CrLiS2 [P-3m1, trigonal] by DFT-LDA (remark: not the ground state) -> density 3.493 g cm⁻³, mean nearest-neighbour (NN) spacing 2.405 Å, lattice parameter a 3.417 Å, lattice parameter c 5.784 Å, average Cr-site bond length (6 nearest neighbors) 2.362 Å; vs experiment: density = 3.26 g/cm³ (ordered NiAs type, X-ray density, X-ray diffraction), a = 3.464, c = 6.037 Å (filled CdI2 type, 293 K)